| Crystal | Symmetry | Theory | Total magnetic moment per atom [μ_B/atom] |
|---|---|---|---|
| NpSi2 (neptunium disilicide) | C2/c | SCAN+rVV10 | 0.00 |
| intermetallic Mg5Pd4Fe | P4/mmm | rMGGAC | 0.28 |